Computed values

RbTlIn2I4 (P2/m) by HSE06 (remark: doubtful) => effective mass of electrons 0.34 m_0